Computed values

(010)-oriented Cs2SrZn2S4 surface (space group C2/m), thickness t = 4.1 Å
functional: HSE06 hybrid DFT
ionization energy: 4.4 eV

(110)-oriented ordered Sn0.25Si0.25Ge0.5 surface (space group Imm2), H-terminated 7.8 Å slab
functional: DFT (PBEsol)
ionization energy: 4.8 eV